According to rev-vdW-DF2, CH2NCH2 on Pt(111) has a shortest C-Pt distance (adsorbate C, surface Pt) of 2.12 Å, a shortest N-Pt distance (adsorbate N, surface Pt) of 2.10 Å, a d_C–H of the adsorbed species of 1.10 Å and a d_C–N of the adsorbed species of 1.40 Å.